Simulation summary

r2SCAN meta-GGA run on Th₄Al₇Zn [Cmm2], dopants close together finished: shortest Zn···Zn pair distance d_min = 2.828 angstrom